Computed values

triclinic Cr3NiY4O12 in P-1, #2 / r2SCAN+U / Ni-site Vzz -4.97 ×10²¹ V/m² / nickel electric field gradient (EFG) asymmetry parameter 0.35 / absolute value of the nuclear quadrupole coupling constant of nickel 19.5 MHz / highest Ni NQR frequency 9.93 MHz
orthorhombic NiMo3Ti4 in Pmmm, #47 / r2SCAN / Ni-site Vzz 2.93 ×10²¹ V/m² / nickel electric field gradient (EFG) asymmetry parameter 0.86 / absolute value of the nuclear quadrupole coupling constant of nickel 11.5 MHz / highest Ni NQR frequency 6.40 MHz
hexagonal Mn6CrP4 in P-6m2, #187 / r2SCAN / Cr-site Vzz 1.62 ×10²¹ V/m² / chromium electric field gradient (EFG) asymmetry parameter 0.00 / absolute value of the nuclear quadrupole coupling constant of chromium 5.87 MHz / highest Cr NQR frequency 2.94 MHz
tetragonal RhZrSc4 in P4/mmm, #123 / r2SCAN / Zr-site Vzz 2.83 ×10²¹ V/m² / zirconium electric field gradient (EFG) asymmetry parameter 0.00 / absolute value of the nuclear quadrupole coupling constant of zirconium 12.0 MHz / highest Zr NQR frequency 3.61 MHz / Rh-site Vzz -0.90 ×10²¹ V/m² / rhodium electric field gradient (EFG) asymmetry parameter 0.00
orthorhombic Pb4BaS5 in Immm, #71 / r2SCAN+rVV10 / Ba-site Vzz -7.45 ×10²¹ V/m² / barium electric field gradient (EFG) asymmetry parameter 0.70 / absolute value of the nuclear quadrupole coupling constant of barium 42.5 MHz / highest Ba NQR frequency 22.9 MHz
tetragonal AlMn5W2B2 in P4/mbm, #127 / r2SCAN / W-site Vzz 14.1 ×10²¹ V/m² / tungsten electric field gradient (EFG) asymmetry parameter 0.41 / Al-site Vzz -0.58 ×10²¹ V/m² / aluminum electric field gradient (EFG) asymmetry parameter 0.00 / absolute value of the nuclear quadrupole coupling constant of aluminum 2.05 MHz / highest Al NQR frequency 0.616 MHz
hexagonal GaCuPdMg3Y3 in P-6, #174 / r2SCAN / Y-site Vzz 4.10 ×10²¹ V/m² / yttrium electric field gradient (EFG) asymmetry parameter 0.10 / Mg-site Vzz 0.09 ×10²¹ V/m² / magnesium electric field gradient (EFG) asymmetry parameter 0.51 / absolute value of the nuclear quadrupole coupling constant of magnesium 0.443 MHz / highest Mg NQR frequency 0.127 MHz
Li2DyYS4 in P2/m / r2SCAN / Y-site Vzz 1.03 ×10²¹ V/m² / yttrium electric field gradient (EFG) asymmetry parameter 0.02